DFT results

When the (100) Sr2HfS4 surface (space group Pbam, No. 55) (d_slab = 10.9 Å) is calculated with rev-vdW-DF2 (remark: doubtful: it includes the strain energy of another functional's geometry), the surface energy γ is 1.02 J m⁻².
When the (10-10) Ca2Pd4InSn surface (space group P-3m1, No. 164) (d_slab = 3.9 Å) is calculated with rMS-RPBEl (remark: doubtful: it includes the strain energy of another functional's geometry), the surface energy γ is 1.13 J m⁻².
When the (11-20) Hf2ZrC2N surface (space group P3m1, No. 156) (d_slab = 4.9 Å) is calculated with hybrid DFT (HSE06) (remark: doubtful: it includes the strain energy of another functional's geometry), the surface energy γ is 3.79 J m⁻².
We ran hybrid DFT (HSE06) on the (311) L12 Fe3Pt surface (d_slab = 5.5 Å) (remark: doubtful: it includes the strain energy of another functional's geometry) and found that its surface energy γ is 1.84 J m⁻².
When the (100) PdGeBi surface (space group C2/m, No. 12) (d_slab = 13.1 Å) is calculated with MACE-MPA-0 (machine-learned potential), the surface energy γ is 0.44 J m⁻².
We ran DFT-PBEsol on the (110) Zr2NbCN2 surface (space group I4/mmm, No. 139) (d_slab = 9.0 Å) and found that its surface energy γ is 1.69 J m⁻².
We ran BEEF-vdW on the (100) MgZn4S4Se surface (space group Imm2, No. 44) (d_slab = 3.9 Å) (remark: doubtful: it includes the strain energy of another functional's geometry) and found that its surface energy γ is 0.39 J m⁻².
When the (11-20) CoRhF6 surface (space group R-3, No. 148) (d_slab = 5.0 Å) is calculated with DFT (r2SCAN) (remark: doubtful: the reference from which the result counts may be unsound), the surface energy γ is 0.86 J m⁻².
We ran PET-MAD-S 1.6 (machine-learned potential) on the (010) surface of Ba2CaF6 (space group Immm) (11.9 Å film) and found that its surface energy γ is 1.33 J m⁻².
When the (10-10) surface of Sr5Mg (space group P-62m) (12.1 Å film) is calculated with hybrid DFT (HSE06) (remark: doubtful: it includes the strain energy of another functional's geometry), the surface energy γ is 0.36 J m⁻².
When the (100) La3CoBi surface (space group I4/mcm, No. 140) (d_slab = 3.7 Å) is calculated with DFT (r2SCAN), the surface energy γ is 0.86 J m⁻².
We ran PET-OMat-S (machine-learned potential) on the (100) SrPd2ZnAl surface (space group I-4m2, No. 119) (d_slab = 6.3 Å) and found that its surface energy γ is 0.84 J m⁻².